Computed values

orthorhombic Au₃Ag₂In intermetallic in Pmmn, No. 59, (100) surface plane, t_film = 9.6 Å / HISS (remark: doubtful: it includes the strain energy of another functional's geometry) / surface formation energy: 0.80 J/m^2
orthorhombic plutonium cobalt carbide PuCoC₂ in Amm2, No. 38, (010) surface plane, t_film = 4.5 Å / rVV10 / surface formation energy: 2.25 J/m^2
trigonal Ir₂Cu₃Al₃ intermetallic in P3m1, No. 156, (112̄0) surface plane, t_film = 10.4 Å / DFT (r2SCAN) / surface formation energy: 1.70 J/m^2
tetragonal SrCaAg₂ intermetallic in P4/mmm, No. 123, (110) surface plane, t_film = 5.3 Å / DFT (r2SCAN) / surface formation energy: 0.57 J/m^2
tetragonal MgSnBi₂ intermetallic in I4̄2d, No. 122, (110) surface plane, t_film = 14.2 Å / r²SCAN+SOC (remark: doubtful: it includes the strain energy of another functional's geometry) / surface formation energy: 0.38 J/m^2
tetragonal Mg₆AuGa intermetallic in I4/mmm, No. 139, (100) surface plane, t_film = 7.4 Å / DFT (PBEsol) / surface formation energy: 0.70 J/m^2
tetragonal lead tin selenide PbSnSe₂ in P4/nmm, No. 129, (101) surface plane, t_film = 8.0 Å / PET-MAD-S 1.6 (machine-learned potential) / surface formation energy: 0.26 J/m^2
orthorhombic lanthanum aluminum germanide La₂Al₂Ge in Cmcm, No. 63, (100) surface plane, t_film = 6.1 Å / DFT (PBEsol) (remark: doubtful: the cells may differ in a second way, such as a distortion that only some of them made, so their differences needn't come from the stated change) / surface formation energy: 1.12 J/m^2
monoclinic ScHfAu₄ intermetallic in C2/m, No. 12, (010) surface plane, t_film = 7.0 Å / optB88-vdW (remark: doubtful: it includes the strain energy of another functional's geometry) / surface formation energy: 2.00 J/m^2
hexagonal Pd₂AsTe in P6̄m2, No. 187, (112̄0) surface plane, t_film = 9.9 Å / DFT (PBEsol) / surface formation energy: 0.69 J/m^2
orthorhombic BaY₃Ru intermetallic in Pmma, No. 51, (001) surface plane, t_film = 19.9 Å / hybrid DFT (HSE06) (remark: doubtful: it includes the strain energy of another functional's geometry) / surface formation energy: 0.56 J/m^2
rhombohedral chromium tantalum niobium carbide Cr₂TaNbC₄ in R3̄m, No. 166, (112̄0) surface plane, t_film = 6.1 Å / DFT (PBEsol) / surface formation energy: 3.11 J/m^2
hexagonal CoV intermetallic in P6₃/mmc, No. 194, (101̄0) surface plane, t_film = 12.2 Å / DFT (PBEsol) / surface formation energy: 3.17 J/m^2
UReB4 in Cmmm, (010) surface, 4.6 Å film / r²SCAN+SOC (remark: doubtful: it includes the strain energy of another functional's geometry) / surface formation energy: 2.87 J/m^2
monoclinic indium telluride In₂Te in C2/m, No. 12, (100) surface plane, t_film = 12.9 Å / optB88-vdW (remark: doubtful: it includes the strain energy of another functional's geometry) / surface formation energy: 0.37 J/m^2
orthorhombic molybdenum palladium germanide MoPd₂Ge₃ in Pmc2₁, No. 26, (010) surface plane, t_film = 9.3 Å / DFT (r2SCAN) / surface formation energy: 2.20 J/m^2
orthorhombic MnCo₂ intermetallic in Cmcm, No. 63, (001) surface plane, t_film = 3.9 Å / vdW-DF2 (remark: doubtful: it includes the strain energy of another functional's geometry) / surface formation energy: 1.94 J/m^2
orthorhombic tungsten molybdenum germanide WMo₂Ge₆ in Fmmm, No. 69, (001) surface plane, t_film = 14.0 Å / DFT (r2SCAN) / surface formation energy: 1.82 J/m^2
tetragonal ZrNi₂Cu intermetallic in I4/mmm, No. 139, (100) surface plane, t_film = 5.7 Å / BEEF-vdW (remark: doubtful: it includes the strain energy of another functional's geometry) / surface formation energy: 1.92 J/m^2
orthorhombic barium magnesium oxide BaMgO₂ in Pnma, No. 62, (001) surface plane, t_film = 18.0 Å / rigid-ion Morse (force field) / surface formation energy: 1.06 J/m^2
rhombohedral Sr₂MgZn intermetallic in R3m, No. 160, (112̄0) surface plane, t_film = 4.7 Å / SevenNet-0 (machine-learned potential) / surface formation energy: 0.36 J/m^2
monoclinic Mg₅In₂Sn₂ intermetallic in C2/m, No. 12, (001) surface plane, t_film = 6.2 Å / DFT (PBEsol) / surface formation energy: 0.65 J/m^2
cubic titanium zinc oxide Ti₃Zn₂O in P4₁32, No. 213, (001) surface plane, t_film = 6.7 Å / DFT (r2SCAN) / surface formation energy: 2.11 J/m^2
AuAg4In in P3m1, (11-20) surface, 5.9 Å film / DFT (LDA) (remark: doubtful: it includes the strain energy of another functional's geometry) / surface formation energy: 1.22 J/m^2
TiMn2Ga5 in I4/mmm, (100) surface, 3.8 Å film / PBEsol+SOC / surface formation energy: 1.68 J/m^2
InGaSb2 in I-42d, (110) surface, 13.4 Å film / PET-MAD-S 1.6+D3(BJ) (machine-learned potential) / surface formation energy: 0.62 J/m^2
tetragonal palladium tin telluride Pd₆SnTe₂ in I4mm, No. 107, (100) surface plane, t_film = 6.0 Å / MACE-MPA-0 (machine-learned potential) / surface formation energy: 0.87 J/m^2
CdSiN2 in I-42d, (110) surface, 6.7 Å film / hybrid DFT (HSE06) / surface formation energy: 1.89 J/m^2
tetragonal potassium silver vanadium oxide KAg₂VO₄ in I4̄2m, No. 121, (100) surface plane, t_film = 5.8 Å / PET-MAD-S 1.6+D3(BJ) (machine-learned potential) / surface formation energy: 0.53 J/m^2
HgZn3Se4 in P3m1, (11-20) surface, 4.1 Å film / hybrid DFT (HSE06) / surface formation energy: 0.18 J/m^2
tetragonal Cs₂TeI₄ in I4/mmm, No. 139, (101) surface plane, t_film = 12.9 Å / SevenNet-l3i5 (machine-learned potential) / surface formation energy: 0.03 J/m^2
hexagonal titanium indium bismuth nitride Ti₄InBiN₂ in P6̄m2, No. 187, (112̄0) surface plane, t_film = 6.4 Å / r²SCAN+SOC (remark: doubtful: it includes the strain energy of another functional's geometry) / surface formation energy: 1.34 J/m^2